{"formula": "wurtzite AlN", "sg": "P63mc", "case": "point defect W_{Al}, charge 0, spin 3/2, about Cs symmetry, nucleus: N with 3 Al at 1.87 to 1.89 Å and 1 W at 2.00 Å, 2.0 Å from the atom with the most spin, mean of 2 alike", "xc": "DD-PBE0 on HSE06 geometries", "remark": "the ground state is unsure", "isotropic ¹⁴N hfcc [MHz]": -0.40, "nitrogen-14 anisotropic hyperfine parameter (A∥ − a)/2 [MHz]": 1.27, "CQ(¹⁴N) [MHz]": -0.57, "spin-up minus spin-down electron count in the atom's Voronoi cell [electrons]": 0.123}
{"formula": "wurtzite GaN", "sg": "P63mc", "case": "B_{Ga}-Mn_{Ga} associate, charge 0, C1 symmetry, atom: the defect's B, with 4 N as neighbours", "xc": "r2SCAN", "largest principal self-force constant with all other atoms frozen [eV/Å²]": 17.6, "self-force constant along the middle principal axis with the rest of the lattice frozen [eV/Å²]": 15.5, "on-site IFC (softest axis, other atoms fixed) [eV/Å²]": 14.7}